formula & symmetry & case & theory & remark & result \\
\hline
a 5-atom Co cluster on bare CoSi2(111), ending in a Si-Co-Si trilayer & - & unreacted with the surface & r²SCAN+rVV10 & this method missed its lab check; the flat form isn't level & energy of the non-flat (heaped or upright) geometry referenced to the flat-lying geometry 2.62 eV \\
HfC & Fm-3m & dissolved Os, rich limits set by the pure elements or spontaneous vacancies, ignoring other compounds & PBEsol on r²SCAN geometries & the same calculation in r2SCAN missed its lab check & equilibrium Ea for C-vacancy-assisted diffusion from the ground-state site, Hf-rich 5.24 eV; activation energy for C-vacancy-mediated diffusion at equilibrium under C-rich conditions, referenced to the most stable site 8.89 eV \\
SiH2Cl adsorbate on the Si termination of Mo3Si(110) with an existing CO adlayer (3.0 CO nm⁻²) & - & supercell area of 1.35 nm² & rev-vdW-DF2 & - & sum of net atomic Bader charges over the adsorbate -0.32 e; work function change upon adsorption, ΔΦ 0.18 eV; harmonic ν_max of the adsorbate 2103 1/cm \\
α-cristobalite SiO2(101) surface with 2.4 OSi(CH3)3 and 2.4 OH groups per nm² & - & C atom (in a molecule with no bond to the surface; bonded to 3 H and N; one of 4 alike) of intact adsorbed Mo(NtBu)2(NMe2)2, coverage 0.61 × 10¹⁴ cm⁻² & r²SCAN+rVV10 & one of several forms of this termination & shortest C–H bond length 1.09 Å; longest C-H bond distance 1.10 Å; bond distance R(C–N) 1.45 Å; z − z(top heavy atom of the adsorbate-free surface) 0.5 Å \\
splitting of CH2CCHC* into CH2C* and CHC* on the (111) face of iridium with preadsorbed oxygen at 3.9 × 10¹⁴ cm⁻² & - & supercell area of 1.03 nm² & harmonic transition-state theory on r²SCAN+rVV10//rev-vdW-DF2 & the same calculation in rev-vdW-DF2 missed its lab check on clean surfaces' barriers & base-10 logarithm of the forward reaction rate constant in s⁻¹ at 200 °C -1.4; base-10 logarithm of the forward reaction rate constant in s⁻¹ at 300 °C 1.3; base-10 logarithm of the forward reaction rate constant in s⁻¹ at 400 °C 3.2; log10 of the reverse rate constant in s⁻¹ at 300 °C, per site at unit coverages 3.8 \\
fluorinated α-Al2O3(0001), with 15.3 F per nm² & - & ligand transfer F* + BI3 → I* + BFI2, which hands I to a top Al atom (originally bonded to 3 O and 3 F), 1.37 nm² cell & r²SCAN+rVV10 & - & interatomic I-Al distance in the activated complex (bond made by the reaction) 2.64 Å; interatomic B-F distance in the activated complex (bond made by the reaction) 1.52 Å; interatomic B-I distance in the activated complex (bond cleaved by the reaction) 2.42 Å; interatomic F-Al distance in the activated complex (bond cleaved by the reaction) 1.92 Å; lower bound on the imaginary frequency of the transition state 64 1/cm \\
bulk Si (Fd-3m) containing Se_Si defects at a site fraction of 0.781% (3.9×10²⁰ cm⁻³) & - & periodic dopants in charge state q = 0, undoped lattice parameters from r2SCAN, w/o SOC & r²SCAN & not checked against measurements & calculated bandgap of the undoped material 0.779 eV \\
monoclinic ZrO2 & - & defect pair of a F atom occupying an O lattice site and a Ga atom occupying a Zr lattice site, global-minimum configuration found for each charge state & DD-r²SCAN & not checked against measurements & transition level (0/2−) above Ev 5.61 eV; pressure coefficient of the (0/-2) charge transition level with respect to the valence band edge 51 meV/GPa; ∂(E_CBM − ε(0/-2))/∂P -49 meV/GPa \\